DFT results

According to r2SCAN-D4/SMD//B3LYP-D4, the aqueous cleavage of the Si-Si bond of SiH2-SiH2 in the ring SiH2(SiH2)4 (a cluster model of amorphous silicon) by water (neat H₂O, direct path not via an adduct, 3 added explicit H₂O) (remark: this method missed its lab check; the change with temperature is unreliable) has a log10 of the Eyring rate per bond in s⁻¹ (80 °C, in pure water) of -4.7 and a log10 of the Eyring rate per bond in s⁻¹ (160 °C, in pure water) of -3.0.
At the DFT (PBEsol) level, (Bi, H) co-doped rutile TiO$_{2}$ (1 Ti-site Bi and 1 interstitial H in 16 f.u.) (lowest-energy arrangement identified, zero stress, space group P1, ideal rutile cell setting with a ≤ b) (remark: not checked against measurements; the rutile cell can't hold a distortion that may lower it) shows a lattice constant a of 4.606 Å, a lattice constant b of 4.684 Å, a lattice constant c of 2.988 Å, a volume per formula unit of 32.23 Å³ and a largest deviation of a cell angle from 90° of 1.0 degrees.
At the optB88-vdW//rev-vdW-DF2 level, the reaction Rh(PF3)* → Rh* + PF3* on Si-terminated MnP-type RhSi(011) (axes b < a < c) precovered with 15.2 Si per nm² (1.58 nm² cell) (remark: the same calculation in rev-vdW-DF2 missed its lab check on clean surfaces' barriers; the surface itself rearranges; only an estimate, as no saddle converged) shows an activation barrier from the adsorbed reactant of 1.55 eV and a reverse activation barrier from the separately adsorbed products of 0.13 eV.
At the transition-state theory on rev-vdW-DF2//r2SCAN+rVV10 level, the etch step Br2(g) → Br (on 1 In) + Br (on 1 P) (Br2 breaking its Br-Br bond) on bare InP(110) surface (simulation cell with a 1.47 nm² cross-section parallel to the surface) (remark: not checked against measurements; the saddle may be that of another motion) shows a log10 of the rate constant of crossing the barrier in s⁻¹ (from the adsorbed state, 25 °C) of 10.6, a log10 of the rate constant of crossing the barrier in s⁻¹ (from the adsorbed state, 250 °C) of 11.3 and a log10 of the rate constant of crossing the barrier in s⁻¹ (from the adsorbed state, 600 °C) of 11.7.
At the r2SCAN meta-GGA level, a Zn atom (bonded to 4 O at 1.92 to 1.98 Å) in amorphous ternary oxide containing gallium and zinc in a mole ratio of 1 to 5 (sample 7, generated by quenching, no defect introduced) (remark: such values missed their lab check; a learned potential made the glass) shows a quadrupole coupling C_Q of ⁶⁷Zn of -15.6 MHz and a field-gradient asymmetry η of 0.34.
According to optB88-vdW//rev-vdW-DF2, the reaction Hf(N(CH3)2)3(NH)* + H* → Hf(N(CH3)2)2(NH)* + HN(CH3)2* on Hf/N-terminated HfN(100) (remark: this method puts whole depositions too far uphill) has a reaction energy (each species adsorbed separately) of 1.07 eV.
At the HSE06 on r2SCAN geometries level, the recoil ejection of H from the surface of Ge(100)-(2×1) with H-saturated dimers (1 H on each dimer Ge) (kicked atom H, the highest in the slab, with 1 H-Ge bond to the surface, launched at 25° to the outward surface normal, azimuth random among open directions, cell area 1.28 nm², 0 K) (remark: the same calculation in r2SCAN missed its lab check on differences between elements' cohesive energies) shows a frozen-atom removal energy (to take neutral H far away with every atom frozen) of 3.14 eV.
At the r2SCAN meta-GGA level, tetragonal (P42/nmc) Hf0.5Zr0.5O2 with Sc on 9.38% of the cation sites and V on 9.38% of the cation sites (stress-free, one quasi-random Hf13Zr13Sc3V3O64 cell) (remark: the same calculation in r2SCAN+rVV10 missed its lab check) shows an energy relative to the polar Pca21 phase of -17.0 meV per formula unit.